crystal, case, method, remark, 2D stress along the metal-oxygen chain axis (positive if tensile) [N/m], 2D stress along the halogen-bridged axis (positive if tensile) [N/m]
an NbOI2-type monolayer of NbOCl2, "at -2% strain along the halogen-bridged axis with the other axis held, relaxed from a polar start", r2SCAN+rVV10, not checked against measurements, -0.10, -1.54
NbOI2-type phase of monolayer NbOI2, "under +2% biaxial strain, relaxed from a polar initial structure", r2SCAN+rVV10, not checked against measurements, 1.68, 1.44